RuNb$_3$ (Cmcm, #63), (001) facet, 6.8 Å film by DFT-LDA => computed bandgap energy 0.00 eV
ZrMg$_3$ (P6$_3$/mmc, #194) by BEEF-vdW => density of states N(E) averaged over approximately E$_F$ ± 0.4 eV 0.676 states/eV per atom
GaPd$_3$Ca$_2$ (R$\bar{3}$m, #166), tantalum substituting for calcium (Ta$_\text{Ca}$), 25% Ta by PBEsol+DMFT => maximum PM-phase persistent d-shell moment 0.015 μ_B, max. d-shell μ$_{inst}$ 0.662 μ_B
RhNiF$_6$ (R$\bar{3}$, #148), neutral rhodium vacancy defect (Vac$_\text{Rh}$), 32-atom cell by r2SCAN meta-GGA => mean outward NN displacement Δr around the defect 0.186 angstrom, largest host-atom relaxation distance 0.244 angstrom
CaMgAl (P-62m) by optB86b-vdW => density of states N(E) averaged over approximately E$_F$ ± 0.4 eV 0.545 states/eV per atom
WZrC$_2$ (P3, #143), hafnium substituting for zirconium (Hf$_\text{Zr}$) (6-fold site), 1 in 9 by r2SCAN+SOC => density of states N(E) averaged over approximately E$_F$ ± 0.4 eV 0.394 states/eV per atom
SnSi$_5$C$_6$ (Pmm2, #25) by r2SCAN meta-GGA => length of lattice vector a 3.153 angstrom, length of lattice vector b 9.506 angstrom, lattice constant c 4.464 angstrom
L12 Pt$_3$Ti (Pm$\bar{3}$m, #221), lutetium substituting for titanium (Lu$_\text{Ti}$), 1 in 8 by HSE06 hybrid DFT => substitution energy E$_{sub}$ -1.09 eV